Calculated properties

Calculations on Cd on Ga's site next to S on N's site in wurtzite GaN [P63mc] (charge +1, spin 1/2, about C1 symmetry) with r2SCAN on HSE06 geometries yield an integrated spin density summed over all Cd sites of 0.03 electrons, an integrated spin density summed over all Ga sites of -0.03 electrons, an integrated spin density summed over all N sites of 0.99 electrons and an integrated spin density summed over all S sites of 0.01 electrons.
Calculations on a Cd_Hf center in baddeleyite-type hafnium dioxide (-1 charge state, S = 1/2, symmetry close to C1) with DD-PBE0 on HSE06 geometries (remark: this charge is never the stable one) yield an integrated spin density summed over all Cd sites of 0.02 electrons, an integrated spin density summed over all Hf sites of -0.03 electrons and an integrated spin density summed over all O sites of 1.01 electrons.
With HSE06, we obtain for a Cd_Si center in beta-trisilicon tetranitride [#176] (q = 0, S = 1, approx. Cs point group) an integrated spin density summed over all Cd sites of 0.03 electrons, an integrated spin density summed over all N sites of 1.96 electrons and an integrated spin density summed over all Si sites of 0.01 electrons.
With DD-PBE0 on HSE06 geometries, we obtain for a Cd_In center in c-indium sesquioxide (0 charge state, spin-1/2, at the In site with 6 O neighbors at an average distance of 2.19 Å, near-C2 symmetry) an integrated spin density summed over all Cd sites of 0.09 electrons, an integrated spin density summed over all In sites of -0.03 electrons and an integrated spin density summed over all O sites of 0.94 electrons.